Computed values

| compound | symmetry | system | functional | vacuum work function [eV] |
|---|---|---|---|---|
| hexagonal SnNb4C2P(11-20) surface | P-6m2 | film 6.5 angstroms in thickness | r2SCAN | 4.00 |
| tetragonal Mo5Ta3(100) surface | I4/mmm | film 11.2 angstroms in thickness | PBEsol | 4.63 |
| manganese aluminum | - | film, in (100) orientation,, ~8 Å thick, indexed on the ordered crystal's axes, outermost Al replaced by In | optB86b-vdW+SOC | 4.54 |
| ordered In0.25Ga0.75 | - | film, in (100) orientation,, ~8 Å thick ({110} of the parent tetragonal lattice), outermost Ga replaced by Pd | AM05 | 3.68 |
| YCoGa | P-62m | (10-10) surface, 17.9 Å film | r2SCAN | 3.03 |
| TiCu2 | Cmcm | (010) surface, 11.3 Å film | HSE06 | 4.61 |
| trigonal Y2CaTe3(11-20) surface | P-3m1 | film 8.7 angstroms in thickness | vdW-DF2 | 3.48 |
| hexagonal Co5Ge3(10-11) surface | P63/mcm | film 3.7 angstroms in thickness | HSE06 | 4.50 |